Calculated properties

compound, symmetry, functional, remark, hole conductivity effective mass (directional harmonic mean) [m₀]
BaScCuSe3, Cmcm, r2SCAN meta-GGA, -, 0.471
Ca2AlBiO6, R3, DFT-LDA, doubtful, 2.846